antiperovskite Ca3BiN (Pm-3m)
functional: r2SCAN meta-GGA
net moment: 0.00 μB per atom

Sr4In3Ga4Al3Ge13 (P-43n)
functional: r2SCAN meta-GGA
net moment: 0.00 μB per atom

GeKSb (Pnma)
functional: r2SCAN+rVV10
net moment: 0.00 μB per atom

CrFe₂MnO₆ (P1)
functional: r2SCAN+U
net moment: 0.30 μB per atom

KNaO₆TaW (R3m)
functional: r2SCAN meta-GGA
net moment: 0.00 μB per atom

Ge₃LaO₉Sr₂ (P3̄m1)
functional: r2SCAN+rVV10
net moment: 0.00 μB per atom

IMo₂ (P3̄m1)
functional: r2SCAN meta-GGA
net moment: 0.00 μB per atom

AlN₂Y (P3₁21)
functional: HSE06 hybrid DFT
net moment: 0.00 μB per atom